HfGeO4 (space group I41/a) was studied in a search for surface states (r²SCAN), where its theoretical surface Eg with a semi-local functional equals 4.55 eV.
Within a search for surface states (r²SCAN+rVV10), AgIrS2 (space group R-3m, no. 166) is found to have a theoretical surface Eg with a semi-local functional of 0.82 eV.
Within a search for surface states (r²SCAN), BaSn2O5 (space group Cmce, no. 64) (remark: the crystal distorts in a learned potential) is found to have a theoretical surface Eg with a semi-local functional of 2.27 eV.
Cu2MgSnTe4 (space group I-42m) was studied in a search for surface states (r²SCAN) (remark: a narrow gap among heavy atoms, without spin-orbit coupling), where its theoretical surface Eg with a semi-local functional equals 0.45 eV.
Within a search for surface states (r²SCAN), Ca2CdP2 (space group Cmc2_1, no. 36) is found to have a theoretical surface Eg with a semi-local functional of 1.53 eV.